DFT-PBEsol run on ScAg8 [I4/mmm], neutral Ag vacancy (next to 11 Ag and 1 Sc), supercell size: 27 atoms finished: density of states within about 0.4 eV of the Fermi level = 0.477 states/eV per atom
DFT (LDA) run on CrIrGa2 [Fm-3m] finished: density of states within about 0.2 eV of the Fermi level = 0.472 states/eV per atom, mean Fermi velocity = 3.458 10⁵ m/s, spin polarisation near the Fermi level = -14.59 %, largest spin moment on one atom = 2.685 μB
DFT (r2SCAN) run on Ca2Rh2As [P-1], Bi substituting for As, 1 in 6 finished: substitution energy = 1.2 eV
DFT-PBEsol run on ordered Sn0.4375Si0.0625Ge0.5 [Cm], neutral Ge vacancy (site 8 of 8), supercell size: 48 atoms, reference: pure elements (remark: doubtful: a label or description may not fit the structure that was computed) finished: formation energy = 0.1 eV
DFT-PBEsol run on SrY2Ni4Ga2 [C2/m] finished: volume = 18 Å³/atom
LDA (VWN) run on thulium, slab model of the (001) surface, thickness ≈ 8 Å (remark: doubtful) finished: magnetic moment = 1.0 μB/atom
HSEsol run on gadolinium digermanate(110) [C2/m], 11.1 Å slab finished: largest spin moment on one atom = 6.924 μB
DFT (r2SCAN) run on La2FeCoSn2N2 [P-4m2] finished: density of states within about 0.4 eV of the Fermi level = 0.338 states/eV per atom, spin polarisation near the Fermi level = -13.72 %, largest spin moment on one atom = 2.651 μB
revTPSS run on Cr2Se2ClI [Pmm2], sheet, 2 layers finished: largest spin moment on one atom = 3.043 μB
DFT-PBEsol run on ordered LaZn2Sn0.5Ge1.5 [P-4m2], neutral Ge vacancy (5-fold site), supercell size: 30 atoms, reference: pure elements finished: formation energy = 0.0 eV
hybrid DFT (HSE06) run on SbS2, Se substitutional on S (next to 1 Sb) in a sheet, 1-in-20 replacement finished: height between the outermost atoms = 2.578 Å, mean distance from the doped site to its nearest neighbour = 2.539 Å
PET-OMat-S (machine-learned potential) run on ordered In0.875Al0.125Sb [Amm2], neutral In vacancy (site 2 of 4), supercell size: 32 atoms, reference: pure elements finished: formation energy = 2.1 eV